DD-RSH-CAM gives interstitial Mo in rhombohedral YOF (space group R-3m) (remark: further charges may be stable) a (2+/3+) defect level above the top of the valence band of 3.42 eV, a (2+/3+) defect level below the bottom of the conduction band of 5.11 eV, a (+/2+) defect level above the top of the valence band of 5.37 eV, a (+/2+) defect level below the bottom of the conduction band of 3.17 eV, a (0/+) defect level above the top of the valence band of 6.93 eV and a (0/+) defect level below the bottom of the conduction band of 1.61 eV.
DD-RSH-CAM gives an O vacancy defect in L-SbOF (remark: further charges may be stable) a (0/2+) defect level above the top of the valence band of 3.13 eV and a (0/2+) defect level below the bottom of the conduction band of 2.10 eV.
r2SCAN predicts that a random substitutional alloy of Zn0.125Mg0.875GeO3 (space group R-3) has a mixing energy of -0.4 meV atom⁻¹, an interaction parameter Ω of -0.020 eV per shared site, a theoretical density of 5.13 g cm⁻³ and a relative volume deviation from Vegard's law of 0.0 %.
r2SCAN+U gives the (11-22) surface of CsFe3(SeO3)2F6 (space group P-3m1) (ending in O over half a plane of F, O, half a plane of Se, Fe, half a plane of F, F, O, O, CsFe and O) a perpendicular relaxation of the outermost oxygen atoms away from the slab's central plane of -0.24 Å.